Simulation summary

[PBEsol] WMo2 (space group I4/mmm), (001) surface plane, d_slab = 14.1 Å: calculated bandgap = 0.00 eV
[HSE06] La2O2Te (lanthanum oxytelluride) (space group I4/mmm), (101) surface plane, d_slab = 11.8 Å: calculated bandgap = 2.06 eV